{"formula": "C12H15ClO3", "sg": "P21", "xc": "r2SCAN with spin–orbit coupling", "spin-splitting energy ΔE (VB) [meV]": 0.00, "conduction-band spin splitting Δc [meV]": 0.00}
{"formula": "ZrGeTe3Se", "sg": "Cmc21", "xc": "r2SCAN with spin–orbit coupling", "spin-splitting energy ΔE (VB) [meV]": 18, "linear-in-k valence-band spin-splitting parameter [eV Å]": 0.42, "conduction-band spin splitting Δc [meV]": 0.00, "conduction-band spin-splitting coefficient α [eV Å]": 0.07}
{"formula": "Sr6Al7O16F", "sg": "I-42d", "xc": "r2SCAN with spin–orbit coupling", "spin-splitting energy ΔE (VB) [meV]": 0.00, "conduction-band spin splitting Δc [meV]": 0.00}
{"formula": "C7H10AgN3O3", "sg": "P-1", "xc": "r2SCAN with spin–orbit coupling", "spin-splitting energy ΔE (VB) [meV]": 0.00, "linear-in-k valence-band spin-splitting parameter [eV Å]": 0.00, "conduction-band spin splitting Δc [meV]": 0.00, "conduction-band spin-splitting coefficient α [eV Å]": 0.00}
{"formula": "HgCd3S4", "sg": "Pmn21", "xc": "r2SCAN with spin–orbit coupling", "spin-splitting energy ΔE (VB) [meV]": 0.00, "conduction-band spin splitting Δc [meV]": 0.00}
{"formula": "RbHS3", "sg": "P21", "xc": "r2SCAN with spin–orbit coupling", "spin-splitting energy ΔE (VB) [meV]": 0.00, "conduction-band spin splitting Δc [meV]": 0.00}
{"formula": "Li4TlBr5", "sg": "P3m1", "xc": "r2SCAN with spin–orbit coupling", "spin-splitting energy ΔE (VB) [meV]": 120, "conduction-band spin splitting Δc [meV]": 28, "conduction-band spin-splitting coefficient α [eV Å]": 0.34}
{"formula": "AuIn5S8", "sg": "F-43m", "xc": "r2SCAN with spin–orbit coupling", "spin-splitting energy ΔE (VB) [meV]": 57, "conduction-band spin splitting Δc [meV]": 0.00}
{"formula": "C8H8N2S2", "sg": "P21/c", "xc": "r2SCAN with spin–orbit coupling", "spin-splitting energy ΔE (VB) [meV]": 0.00, "linear-in-k valence-band spin-splitting parameter [eV Å]": 0.00, "conduction-band spin splitting Δc [meV]": 0.00, "conduction-band spin-splitting coefficient α [eV Å]": 0.00}
{"formula": "CuAuSe3S", "sg": "P21/m", "xc": "r2SCAN with spin–orbit coupling", "spin-splitting energy ΔE (VB) [meV]": 0.00, "linear-in-k valence-band spin-splitting parameter [eV Å]": 0.00, "conduction-band spin splitting Δc [meV]": 0.00, "conduction-band spin-splitting coefficient α [eV Å]": 0.00}
{"formula": "CsRuAgH6", "sg": "Cm", "xc": "r2SCAN with spin–orbit coupling", "spin-splitting energy ΔE (VB) [meV]": 4, "conduction-band spin splitting Δc [meV]": 8}
{"formula": "Ag2Bi2S3Cl2", "sg": "P-1", "xc": "r2SCAN with spin–orbit coupling", "spin-splitting energy ΔE (VB) [meV]": 0.00, "linear-in-k valence-band spin-splitting parameter [eV Å]": 0.00, "conduction-band spin splitting Δc [meV]": 0.00, "conduction-band spin-splitting coefficient α [eV Å]": 0.00}
{"formula": "RbInCl2F2", "sg": "P4/mmm", "xc": "r2SCAN with spin–orbit coupling", "spin-splitting energy ΔE (VB) [meV]": 0.00, "linear-in-k valence-band spin-splitting parameter [eV Å]": 0.00, "conduction-band spin splitting Δc [meV]": 0.00, "conduction-band spin-splitting coefficient α [eV Å]": 0.00}
{"formula": "La2TaO4Cl3", "sg": "Pmmn", "xc": "r2SCAN with spin–orbit coupling", "spin-splitting energy ΔE (VB) [meV]": 0.00, "linear-in-k valence-band spin-splitting parameter [eV Å]": 0.00, "conduction-band spin splitting Δc [meV]": 0.00, "conduction-band spin-splitting coefficient α [eV Å]": 0.00}
{"formula": "RbK2Tl3Cl6", "sg": "C2/m", "xc": "r2SCAN with spin–orbit coupling", "spin-splitting energy ΔE (VB) [meV]": 0.00, "linear-in-k valence-band spin-splitting parameter [eV Å]": 0.00, "conduction-band spin splitting Δc [meV]": 0.00, "conduction-band spin-splitting coefficient α [eV Å]": 0.00}
{"formula": "RbLiZnBr4", "sg": "P21/m", "xc": "r2SCAN with spin–orbit coupling", "spin-splitting energy ΔE (VB) [meV]": 0.00, "linear-in-k valence-band spin-splitting parameter [eV Å]": 0.00, "conduction-band spin splitting Δc [meV]": 0.00, "conduction-band spin-splitting coefficient α [eV Å]": 0.00}
{"formula": "KTlHgF6", "sg": "P312", "xc": "r2SCAN with spin–orbit coupling", "spin-splitting energy ΔE (VB) [meV]": 68, "conduction-band spin splitting Δc [meV]": 0.00}
{"formula": "Na6CaBr8", "sg": "Fm-3m", "xc": "r2SCAN with spin–orbit coupling", "spin-splitting energy ΔE (VB) [meV]": 0.00, "linear-in-k valence-band spin-splitting parameter [eV Å]": 0.00, "conduction-band spin splitting Δc [meV]": 0.00, "conduction-band spin-splitting coefficient α [eV Å]": 0.00}
{"formula": "Fr5TlF6", "sg": "C2/m", "xc": "r2SCAN with spin–orbit coupling", "spin-splitting energy ΔE (VB) [meV]": 0.00, "linear-in-k valence-band spin-splitting parameter [eV Å]": 0.00, "conduction-band spin splitting Δc [meV]": 0.00, "conduction-band spin-splitting coefficient α [eV Å]": 0.00}
{"formula": "SnAs2O4", "sg": "P21/c", "xc": "r2SCAN with spin–orbit coupling", "spin-splitting energy ΔE (VB) [meV]": 0.00, "linear-in-k valence-band spin-splitting parameter [eV Å]": 0.00, "conduction-band spin splitting Δc [meV]": 0.00, "conduction-band spin-splitting coefficient α [eV Å]": 0.00}
{"formula": "Mg2ScO2(BO3)", "sg": "Pbam", "xc": "r2SCAN with spin–orbit coupling", "spin-splitting energy ΔE (VB) [meV]": 0.00, "linear-in-k valence-band spin-splitting parameter [eV Å]": 0.00, "conduction-band spin splitting Δc [meV]": 0.00, "conduction-band spin-splitting coefficient α [eV Å]": 0.00}
{"formula": "MgHfO3", "sg": "R-3", "xc": "r2SCAN with spin–orbit coupling", "spin-splitting energy ΔE (VB) [meV]": 0.00, "linear-in-k valence-band spin-splitting parameter [eV Å]": 0.00, "conduction-band spin splitting Δc [meV]": 0.00, "conduction-band spin-splitting coefficient α [eV Å]": 0.00}
{"formula": "YMgAlSe4", "sg": "Imma", "xc": "r2SCAN with spin–orbit coupling", "spin-splitting energy ΔE (VB) [meV]": 0.00, "linear-in-k valence-band spin-splitting parameter [eV Å]": 0.00, "conduction-band spin splitting Δc [meV]": 0.00, "conduction-band spin-splitting coefficient α [eV Å]": 0.00}
{"formula": "LiBiGe3Te5", "sg": "R3m", "xc": "r2SCAN with spin–orbit coupling", "spin-splitting energy ΔE (VB) [meV]": 160, "conduction-band spin splitting Δc [meV]": 0.00, "conduction-band spin-splitting coefficient α [eV Å]": 0.22}